First-principles data

Crystal	Space group	Theory	Result
Sc<sub>8</sub>VN<sub>6</sub>	R-3, no. 148	r2SCAN+rVV10	elongation of the equilibrium shape 1; flatness of the equilibrium shape 1.234; mean surface energy of the equilibrium shape 1.56 J/m²; formation energy of a 5 nm particle -1.513 eV per atom
foordite (tin niobate)	-	r2SCAN+rVV10	elongation of the equilibrium shape 1.109; flatness of the equilibrium shape 1.34; share of the equilibrium shape on its main form of face 33 %; mean surface energy of the equilibrium shape 0.84 J/m²; formation energy of a 5 nm particle -2.547 eV per atom; sphericity of the equilibrium shape 0.90
ZnSb2O6	P42/mnm	r2SCAN+rVV10	elongation of the equilibrium shape 1.243; flatness of the equilibrium shape 1; share of the equilibrium shape on its main form of face 29 %; mean surface energy of the equilibrium shape 1.65 J/m²; formation energy of a 5 nm particle -1.527 eV per atom; sphericity of the equilibrium shape 0.95
Zr3N2	R-3c	r2SCAN	elongation of the equilibrium shape 1.13; flatness of the equilibrium shape 1; mean surface energy of the equilibrium shape 2.02 J/m²; formation energy of a 5 nm particle -1.346 eV per atom; sphericity of the equilibrium shape 0.94